Calculated properties

When Sn3SeTe2 (space group #164) is calculated with DFT-r2SCAN (remark: without LO-TO splitting), the ω_max(Γ) is 142 cm^-1. We ran DFT-r2SCAN on Ti4Ni4In2SbP (space group I-4) (remark: without LO-TO splitting) and found that its ω_max(Γ) is 314 cm^-1. When stannite Cu2ZnGeSe4 (space group I-42m) is calculated with PET-OMAD-S (machine-learned potential) (remark: without LO-TO splitting), the ω_max(Γ) is 258 cm^-1. When intermetallic WPt5 (space group #189) is calculated with DFT-HSE06 (remark: without LO-TO splitting), the ω_max(Γ) is 188 cm^-1. When ScHfC2 (scandium hafnium carbide) (space group #194) is calculated with MACE-MPA-0 (machine-learned potential) (remark: without LO-TO splitting), the ω_max(Γ) is 624 cm^-1. When LiZnBO3 (space group #2) is calculated with MACE-MPA-0+D3(BJ) (machine-learned potential) (remark: without LO-TO splitting), the ω_max(Γ) is 1236 cm^-1. When intermetallic W2IrPt (space group #65) is calculated with PET-MAD-S 1.6 (machine-learned potential) (remark: without LO-TO splitting), the ω_max(Γ) is 191 cm^-1. We ran DFT-r2SCAN on MgCd3HgTe5 (magnesium cadmium mercury telluride) (space group #160) (remark: without LO-TO splitting) and found that its ω_max(Γ) is 261 cm^-1. We ran SevenNet-0 (machine-learned potential) on HfTi2CuAu2Al3 (space group Amm2) (remark: without LO-TO splitting) and found that its ω_max(Γ) is 319 cm^-1. When Ga3AlP4 (gallium aluminum phosphide) (space group #160) is calculated with DFT-PBEsol (remark: without LO-TO splitting), the ω_max(Γ) is 446 cm^-1. When F (space group Cmce) is calculated with PBEsol+D3(BJ) (remark: doubtful: it relaxed to a cell whose proportions differ from the given one's by over 8%; without LO-TO splitting), the ω_max(Γ) is 934 cm^-1. When intermetallic WPtCu (space group #107) is calculated with DFT-PBEsol (remark: without LO-TO splitting), the ω_max(Γ) is 241 cm^-1. When Rb2CdO2 (rubidium cadmium oxide) (space group #139) is calculated with PET-OMat-S (machine-learned potential) (remark: without LO-TO splitting), the ω_max(Γ) is 603 cm^-1. We ran DFT-r2SCAN on InAl2N3 (space group I-4m2) (at 10 GPa) (remark: without LO-TO splitting) and found that its ω_max(Γ) is 780 cm^-1. We ran DFT-PBEsol on rock-salt TiC (remark: without LO-TO splitting) and found that its ω_max(Γ) is 541 cm^-1. We ran DFT-r2SCAN on Rb2SnCl2Br4 (space group #12) (remark: without LO-TO splitting) and found that its ω_max(Γ) is 292 cm^-1.